When the (10-10) surface of BeCu4Er (P-6m2) (sites: 1) is calculated with RPA, on RPBE's structures, the adsorption energy of NH3 in the random phase approximation is -1.04 eV.